Calculated properties

| Formula | Space group | Theory | Result |
|---|---|---|---|
| CsPaO3 | C2/m, #12 | r²SCAN+rVV10 | density 6.33 g/cm3; energy above the lowest-energy combination of other phases 83 meV atom⁻¹; cohesive energy per atom 6.51 eV/atom |
| Ho2Pt | Pnma, #62 | r2SCAN meta-GGA | density 11.94 g/cm3; energy above the lowest-energy combination of other phases -25 meV atom⁻¹; DOS(E_F) 0.88 per eV per atom |
| KGeI3 | R3c | r²SCAN+rVV10 | density 4.01 g/cm3; energy above the lowest-energy combination of other phases 36 meV atom⁻¹; cohesive energy per atom 2.70 eV/atom |
| Pd4As3Te2 | R3m, #160 | r2SCAN meta-GGA | density 8.14 g/cm3; energy above the lowest-energy combination of other phases 86 meV atom⁻¹; cohesive energy per atom 3.56 eV/atom; DOS(E_F) 0.46 per eV per atom |